crystal & space group & case & theory & theoretical minimum vertical band gap [eV] \\
\hline
K2Po & Fm-3m & (111) surface, 4.8 Å film & r²SCAN & 2.251 \\
(010)-oriented monoclinic Bi$_{3}$SbTe$_{6}$ surface & P2$_{1}$/m & 8.6 Å thick layer & GGA-PBEsol & 0.885 \\